Calculated properties

clean Si(001)-(2×1) with one subsurface Ge atom just below the reaction site, reaction AsH3(g) → AsH2* + H* (dissociative adsorption) at the two atoms of one dimer (bare Si and bare Si), lateral cell area of 2.36 nm²; transition-state theory on r2SCAN+rVV10 (remark: this method missed its lab check on barriers); log10 of the rate of crossing the barrier in s⁻¹ (from the gas at 1 Torr, per free site, 800 °C): 4.4; log10 of the rate of crossing the barrier in s⁻¹ (from the gas at 1 Torr, per free site, 1000 °C): 4.2; log10 of the rate constant of crossing the barrier in s⁻¹ (from the adsorbed state, 400 °C): 8.8; log10 of the rate constant of crossing the barrier in s⁻¹ (from the adsorbed state, 600 °C): 9.7; log10 of the rate constant of crossing the barrier in s⁻¹ (from the adsorbed state, 800 °C): 10.3; log10 of the rate constant of crossing the barrier in s⁻¹ (from the adsorbed state, 1000 °C): 10.7
gaseous GaH2(NEt2), name: (diethylamido)dihydridogallium; CCSD(T)//ωB97X-D3(BJ) (remark: not checked against measurements); adiabatic ionization energy: 7.82 eV